First-principles data

crystal	space group	functional	density of states within about 0.2 eV of the Fermi level [states/eV per atom]
Sr4Ag	Fdd2	HSE06	0.733